formula; space group; theory; remark; result
Hf6IrTe2; P-62m; DFT-r2SCAN; -; "optical absorption per unit volume of a small spherical particle in water between 400 and 700 nm 13 μm²/μm³; optical absorption per unit volume of a small spherical particle in water between 700 and 1350 nm 3.9 μm²/μm³"
La3CuAl3Sn2; P-62m; DFT-r2SCAN; -; "average net Bader charge per La atom 1.33 e; average net Bader charge per Cu atom -1.14 e; average net Bader charge per Al atom 0.03 e; average net Bader charge per Sn atom -1.47 e"
orthorhombic Cr₃V₃B₄; Amm2, No. 38; DFT-r2SCAN; -; "CIELAB lightness L* 79; color coordinate a* 2; color parameter b* 1; chroma C* 2"
orthorhombic WV₁₄Ti; Cmmm, No. 65; DFT-r2SCAN; -; "product of resistivity and electron mean free path along the least favourable axis 9.72 ×10⁻¹⁶ Ω m²; spin polarization of the current 6 %"
rhombohedral AlTi₂N; R3m, No. 160; DFT-r2SCAN; -; "unscreened plasma energy of the conduction electrons 3.88 eV; unscreened plasma energy (minimum over polarisation directions) 2.93 eV; lowest bulk plasmon energy 15.28 eV; solar absorptivity of the opaque material 48 %; VLT (10 nm film) 25 %; hyperbolic window width 0.00 eV"
cubic PuNaCs₂At₆; Fm3̄m, No. 225; r²SCAN+rVV10; One compound that might be among its lowest competing phases, Na2PuAt6 (structure by analogy, space group P1, with 36 atoms in its primitive cell), went uncalculated, so the energy above the hull may be too low; E_above_hull 52 meV atom⁻¹
tetragonal CuRh₅Ti₄; P4/mmm, No. 123; DFT-r2SCAN; elastically unstable; crystallographic density Dx 8.92 g/cm^3
monoclinic WBa₃O₆; P2₁/c, No. 14; r²SCAN shifted to the HSE06 gap; -; "long-wavelength refractive index 2.03; high-frequency dielectric constant 4.13; 589 nm refractive index 2.08; birefringence in the long-wavelength limit 0.016; Δn at 589 nm 0.017; constringence 27"
YCoC; P4/mmm; DFT-r2SCAN; -; "per-atom electron population of the occupied Y(4d) states 2.0; per-atom electron population of the occupied Co(3d) states 7.7; centre of gravity of the occupied Co 3d states with respect to the Fermi energy -2.32 eV; per-atom electron population of the occupied C(2p) states 3.5; centre of gravity of the occupied C 2p states with respect to the Fermi energy -3.15 eV"
monoclinic UAg₂Tl₂Se₄; C2/m, No. 12; DFT-HSE06; -; calculated smallest valence-to-conduction band separation at the same k-point 1.85 eV
monoclinic NpPbNa₂S₄; P2/m, No. 10; DFT-r2SCAN; -; electron mass parallel to the b-axis 4.0 m_e
orthorhombic MnPb₃Br₈; C222, No. 21; r²SCAN+U+rVV10; -; Weiss temperature -1.1 K
hexagonal Pa₃Sr₅O₁₂; P6̄2m, No. 189; DFT-r2SCAN; -; "per-atom electron population of the occupied Pa(6d) states 1.6; centre of gravity of the occupied Pa 6d states with respect to the Fermi energy -6.27 eV; per-atom electron population of the occupied Pa(5f) states 1.6; centre of gravity of the occupied Pa 5f states with respect to the Fermi energy -4.25 eV; per-atom electron population of the occupied O(2p) states 4.9; centre of gravity of the occupied O 2p states with respect to the Fermi energy -5.32 eV"
hexagonal Rh₆CaSiAs₃; P6̄m2, No. 187; DFT-r2SCAN; -; "reflectance at a wavelength of 450 nm 54 %; reflectance at a wavelength of 550 nm 51 %; reflectance at a wavelength of 633 nm 53 %; reflectance at a wavelength of 650 nm 53 %"
orthorhombic Mo₃SrBa₄O₁₂; Immm, No. 71; r²SCAN+U shifted to the HSE06 gap; -; "RI at 589 nm (along a) 2.16; refractive index at 589 nm for light polarized along b 2.28; c-axis refractive index at 589 nm 2.70"
trigonal PdBa₃Te₂O₉; P3̄m1, No. 164; DFT-r2SCAN; -; modulus of the Pd atomic spin moment with SO coupling 0.95 Bohr magnetons
tetragonal Sn₂Zn₂Ba; I4/mmm, No. 139; DFT-r2SCAN; -; "Ba-5d N(EF) per eV per Ba atom 0.28; Zn-3d N(EF) per eV per Zn atom 0.007; Sn-5s N(EF) per eV per Sn atom 0.058; Sn-5p N(EF) per eV per Sn atom 0.39"
triclinic C₁₁H₄F₃NS; P1̄, No. 2; r²SCAN+rVV10; -; "principal component of the electric field gradient at the nitrogen site -7.84 ×10²¹ V/m²; nitrogen electric field gradient (EFG) asymmetry parameter 0.17; abs(CQ) for N 3.87 MHz; N NQR frequency ν_NQR (highest line) 3.07 MHz; principal component of the electric field gradient at the sulfur site 19.0 ×10²¹ V/m²; sulfur electric field gradient (EFG) asymmetry parameter 0.92"
Cs2RbCrCl6; Fm-3m; r²SCAN+U+rVV10; -; "per-atom electron population of the occupied Cs(5p) states 6.0; barycentre of the filled part of the Cs 5p band referenced to the valence band edge Ev -6.19 eV; per-atom electron population of the occupied Rb(4p) states 6.0; barycentre of the filled part of the Rb 4p band referenced to the valence band edge Ev -8.58 eV; per-atom electron population of the occupied Cr(3d) states 4.4; barycentre of the filled part of the Cr 3d band referenced to the valence band edge Ev -1.67 eV"
orthorhombic KScSe₂O₆; Pnma, No. 62; DFT-r2SCAN; -; "electron DOS effective mass 6.0 m_e; Nc at room temperature 3.6e+20 cm⁻³; ΔE to next CB 0.00 eV; effective hole mass 2.1 m_e; DOS effective mass m*_DOS (holes) 2.5 m_e; valence-band effective DOS at room temperature 9.9e+19 cm⁻³"
columbite Nb₂MgO₆; -; DFT-r2SCAN; -; "average Bader volume of Mg 4.7 Å3; average Bader volume of Nb 9.2 Å3; average Bader volume of O 13.2 Å3"
monoclinic Pd₂Sr₃Ge₄; C2/m, No. 12; DFT-r2SCAN; -; "optical absorption per unit volume of a small spherical particle in water between 400 and 700 nm 17 μm²/μm³; optical absorption per unit volume of a small spherical particle in water between 700 and 1350 nm 7.3 μm²/μm³"
orthorhombic OsOF₃; Cmcm, No. 63; r²SCAN+rVV10 shifted to the HSE06 gap; -; "RI at 589 nm (along a) 2.02; refractive index at 589 nm for light polarized along b 3.12; c-axis refractive index at 589 nm 4.58"
orthorhombic SnCaNa₂As₂; Pmc2₁, No. 26; r²SCAN+rVV10; -; calculated band gap 0.49 eV
hexagonal Mn₆ScSi₆; P6/mmm, No. 191; DFT-r2SCAN; -; "shortest Si–Si bond length 2.42 Å; shortest Mn–Si bond length 2.43 Å; shortest Sc–Si bond length 2.70 Å"
K2Se2O5; P1; DFT-r2SCAN; -; "electron DOS effective mass 5.1 m_e; Nc at room temperature 2.9e+20 cm⁻³; ΔE to next CB 0.84 eV; effective hole mass 7.1 m_e; DOS effective mass m*_DOS (holes) 7.0 m_e; valence-band effective DOS at room temperature 4.7e+20 cm⁻³"
rhombohedral Ir₃Fe₂; R3̄m, No. 166; DFT-r2SCAN; -; net spin moment 0.00 μB per atom
CaLaMgSn; F-43m; DFT-r2SCAN; -; "wavelength of the reflectance dip 700 nm; reflectivity at the bottom of the spectral dip 47 %"
tetragonal Ir₃NiSr₂As₄; P4̄m2, No. 115; DFT-r2SCAN; -; "principal component of the electric field gradient at the strontium site -1.15 ×10²¹ V/m²; strontium electric field gradient (EFG) asymmetry parameter 0.00; abs(CQ) for Sr 8.46 MHz; Sr NQR frequency ν_NQR (highest line) 1.41 MHz; principal component of the electric field gradient at the nickel site 1.12 ×10²¹ V/m²; nickel electric field gradient (EFG) asymmetry parameter 0.00"
orthorhombic Cr₂Ba₃SbO₉; Ama2, No. 40; r²SCAN+U; -; "electron DOS effective mass 7.4 m_e; Nc at room temperature 5.1e+20 cm⁻³; spacing of the two lowest conduction bands in the spin channel of the CBM 0.00 eV; separation between Ec↑ and Ec↓ 2.77 eV; effective hole mass 7.2 m_e; DOS effective mass m*_DOS (holes) 6.5 m_e"
orthorhombic RuGdGe; Pnma, No. 62; DFT-r2SCAN; -; "principal component of the electric field gradient at the gadolinium site 6.85 ×10²¹ V/m²; gadolinium electric field gradient (EFG) asymmetry parameter 0.54; abs(CQ) for Gd 210 MHz; Gd NQR frequency ν_NQR (highest line) 110 MHz; principal component of the electric field gradient at the ruthenium site 6.72 ×10²¹ V/m²; ruthenium electric field gradient (EFG) asymmetry parameter 0.25"
monoclinic At₂Br; C2, No. 5; r²SCAN+rVV10 shifted to the HSE06 gap; -; "long-wavelength refractive index 3.03; high-frequency dielectric constant 9.21; 589 nm refractive index 4.64; birefringence in the long-wavelength limit 1.667; Δn at 589 nm 3.716; direct absorption edge (α = 1 μm⁻¹) 1.58 eV"